- Σ5(310) grain boundary in Cu with substitutional O at the loose site: r²SCAN (VASP, on a learned potential's structure, cutoff ev: 450, mesh ang: 32) segregation energy per defect -0.67 eV
- (10-11) ruthenium grain boundary containing an interstitial oxygen impurity in cavity 1: DFT-r2SCAN segregation energy per defect -1.28 eV, boundary energy -0.99 J/m², excess volume 0.598 Å, specific resistance 0.827 fΩ m²